Simulation summary

| compound | symmetry | system | method | remark | result |
|---|---|---|---|---|---|
| CaTiIrAl | P4/nmm | -1% biaxial strain in the (110) plane | DFT (r2SCAN) | doubtful: the average over energy may be far from the value at the Fermi level itself, and can even change the other way | electronic density of states near the Fermi level (within about 0.2 eV) 0.216 states/eV per atom |
| Li$_{3}$NbO$_{8}$ | #121 | - | DFT (r2SCAN) | - | mean atomic volume 10.5 Å3/atom |
| C10H6S2 | P-1 | - | M05-2X | - | calculated energy gap 5.76 eV |
| GaInAs$_{2}$ | #26 | - | DFT-PBEsol | - | heat of formation -0.25 eV atom⁻¹ |
| Pd$_{2}$AgSn | #123 | - | DFT (r2SCAN) | doubtful: it relaxed to a cell whose proportions differ from the given one's by over 8% | heat of formation -0.33 eV atom⁻¹ |
| Zr$_{3}$AlN | #63 | +3% uniaxial strain along [010] | DFT-PBEsol | - | mean atomic volume 17.3 Å3/atom |
| Cr$_{2}$InC | #194 | - | PBEsol+SOC | - | electronic density of states near the Fermi level (within about 0.2 eV) 1.042 states/eV per atom; max. atomic spin moment m$_{s}$ 0.637 μ_B; largest single-atom μ$_{orb}$ (magnitude) 0.002 μ_B |
| HfZrO4 | I41/a | +1% biaxial strain in the (001) plane, other dimensions held | DFT (r2SCAN) | - | calculated energy gap 4.66 eV |
| Cs2RhF6 | P-3m1 | - | DFT-PBEsol | - | heat of formation -2.24 eV atom⁻¹ |
| Al$_{6}$Se$_{5}$S | #156 | -1.5% biaxial strain in the (0001) plane | rev-vdW-DF2 | - | m$_{e}$* 0.46 m0 |
| Zr$_{2}$S$_{2}$TeSe | #26 | - | rev-vdW-DF2 | - | mean atomic volume 25.7 Å3/atom |
| RbHSe | #11 | - | DFT (r2SCAN) | - | calculated energy gap 3.15 eV |